Simulation summary

## interstitial O near the a-ZrO2/a-Al2O3 interface, 5.5 Å into the amorphous Al2O3 from interface 1, bonded to 2 Al + 1 O at charge 0, bonded to 4 Al at charge -2
HSE06 results
remark: one site in one model; a metastable level; includes a wider rearrangement of the stack; this method missed its lab check
trap energy E_T − E_V for the -1/-2 transition, with respect to the a-ZrO2 valence band: 1.78 eV
(-1/-2) charge transition level below the CBM of amorphous ZrO2: 3.29 eV
trap energy E_T − E_V for the -1/-2 transition, with respect to the a-Al2O3 valence band: 1.64 eV
(-1/-2) charge transition level below the CBM of amorphous Al2O3: 3.80 eV